Calculated properties

rhombohedral KLi₂P (R3m) | DFT (PBEsol) | compression modulus: 24 GPa
Ge3Si2C (I-4m2) | GFN1-xTB (tight binding) | compression modulus: 95 GPa